Computed values

amorphous SiO2 surface with an OH density of 4.1 nm⁻², reaction O-H* + Hf(MeCp)2Me2 → O-Hf(MeCp)2Me* + CH4 (Hf(MeCp)2Me2 = dimethylbis(methylcyclopentadienyl)hafnium) at a full inhibitor layer of acetic acid (bound by AcOH + OH* → C2H3O2* + H2O; 3.4 per nm²), less one molecule per cell,, supercell area 1.45 nm², p_gas = 10 Pa
functional: transition-state theory on HSE06-D3(BJ)//r²SCAN+rVV10
remark: not checked against measurements; one patch of a glass that a learned potential made; the separated products may be too high; the slab has a lower form; with estimated vibrations
Arrhenius activation energy of desorption of the gaseous product (250 °C): 0.12 eV
log10 of the rate constant of desorption of the gaseous product in s⁻¹ (250 °C): 11.8